A (10-10)-oriented surface of wurtzite AlN in P63mc (d_slab = 10.7 Å) was studied in DFT (PBE), where its VBM depth below vacuum equals 5.6 eV. As measured, AlN (P63mc) has an ionisation energy of 9.5 eV (air-exposed epitaxial film, unchanged after sputter and anneal, synchrotron ARUPS).

A 2D form of PAsO4 in Pnma (3-layer stack) was studied in DFT-LDA, where its VBM depth below vacuum equals 9.0 eV.

A (11-20)-oriented surface of Al3PAsSb in P3m1 (d_slab = 4.1 Å) was studied in DFT (PBE), where its VBM depth below vacuum equals 5.6 eV.

Within HSE06@PBE, the (001) surface of NaBiF6 in Fm-3m (4.3 Å film) is found to have a VBM depth below vacuum of 11.7 eV.